HSEsol run on La2Be2O5 (No. 15) finished: E_form = -3.30 eV atom⁻¹
optB86b-vdW run on TaBSe (R-3m) finished: E_form = -0.81 eV atom⁻¹